First-principles data

We ran mBEEF on monoclinic C₆H₁₄O₅ in C2 (at 4.5 GPa) (remark: doubtful) and found that its effective mass of electrons is 2.93 mₑ.

We ran DFT (r2SCAN) on trigonal KMgBiCl₆ in P312 (at 3 GPa) and found that its effective mass of electrons is 1.23 mₑ.

When C10H2I2O2S2 in P21/c is calculated with MS-PBEl, the effective mass of electrons is 3.33 mₑ.

We ran mBJ on orthorhombic BaCaTi₂O₆ in Amm2 and found that its effective mass of electrons is 0.94 mₑ.

When tetragonal Ca₂CoO₃Br in P4/nmm is calculated with HSE06+D3(BJ), the effective mass of electrons is 0.59 mₑ.

We ran DFT (r2SCAN) on C3H9ClSi in P21/m (+1.8% shear strain between [001] and [010]) and found that its effective mass of electrons is 0.54 mₑ.

When HfPtS3Te in P3m1 (+3% uniaxial strain along [0001]) is calculated with r2SCAN+rVV10, the effective mass of electrons is 0.65 mₑ.

When hexagonal InGaS₃ in P6₁ (+2% biaxial strain in the (0001) plane) is calculated with DFT (r2SCAN), the effective mass of electrons is 0.26 mₑ.

When monoclinic CuAgSbO₃ in Pc (on the lattice of CuAgBiO3) is calculated with BEEF-vdW, the effective mass of electrons is 1.97 mₑ.

When tetragonal Rb₂NbO₃F in I4mm is calculated with vdW-DF2 (remark: doubtful), the effective mass of electrons is 0.48 mₑ.

When rhombohedral Y₃ScO₆ in R3 (+1.6% uniaxial strain along [0001], other dimensions held) is calculated with hybrid DFT (HSE06) (remark: doubtful), the effective mass of electrons is 0.60 mₑ.

We ran OFR2 on orthorhombic Ga₃Al₂P₄Sb in Imm2 and found that its effective mass of electrons is 0.19 mₑ.

When C3I3N3 in R-3c (at 3 GPa) is calculated with rVV10, the effective mass of electrons is 0.85 mₑ.

We ran DFT (PBEsol) on rhombohedral Ga₂B₂P₃Sb in R3m (remark: doubtful) and found that its effective mass of electrons is 0.36 mₑ.

When RbBr in R3m is calculated with DFT-LDA, the effective mass of electrons is 0.35 mₑ.

We ran DFT (r2SCAN) on orthorhombic CsScTe₂ in Ama2 (remark: doubtful) and found that its effective mass of electrons is 2.08 mₑ.

When tetragonal Cu₂HgSiS₄ in I-42m (at 4 GPa) is calculated with DFT (r2SCAN), the effective mass of electrons is 0.20 mₑ.

When hexagonal LaYO₃ in P-6m2 (-1.6% biaxial strain in the (0001) plane) is calculated with hybrid DFT (HSE06), the effective mass of electrons is 0.52 mₑ.

We ran DFT (r2SCAN) on monoclinic BaCuBiS₃ in P2₁/m and found that its effective mass of electrons is 0.44 mₑ.

When triclinic C₁₆H₁₂N₂O₈PtS₄ in P-1 (at 4 GPa) is calculated with HISS+SOC, the effective mass of electrons is 1.02 mₑ.

We ran DFT (r2SCAN) on orthorhombic Y₂ScAlN₄ in Pmmm (remark: doubtful) and found that its effective mass of electrons is 0.28 mₑ.

When tetragonal RbCdCl₂Br in P4/mmm (+2% uniaxial strain along [001]) is calculated with EV93, the effective mass of electrons is 0.26 mₑ.

When rhombohedral COTe in R3m (+2% uniaxial strain along [11-20]) is calculated with r2SCAN+D3(BJ) (remark: doubtful), the effective mass of electrons is 1.09 mₑ.

We ran PBEsol+D3(BJ) on CdZn4S2Se3 in Imm2 (-1% biaxial strain in the (100) plane) and found that its effective mass of electrons is 0.13 mₑ.